Computed values

When Sr2BiNbO6 in Amm2, #38 is calculated with DFT (LDA), the cell volume per atom is 15.8 A^3/atom. We ran DFT (r2SCAN) on a two-dimensional crystal of ordered Hf0.75Zr0.25Se2 (+1.5% uniaxial strain along the shortest lattice vector) and found that its effective mass of electrons is 0.37 m₀. We ran PBE+D3(BJ) on TiMoS4 in Pm, #6 (at the lattice parameters of WMoS4) and found that its average nearest-neighbor distance is 2.390 Å and its mean distance d_avg of the 6 nearest atoms from the Ti site is 2.405 Å. We ran PET-OMAD-S (machine-learned potential) on YSc4N5 in Immm (+1.5% shear strain between [100] and [010]) and found that its ΔE vs. the undeformed cell is 1.263 meV per atom and its shear component of the stress tensor is 2.265 GPa.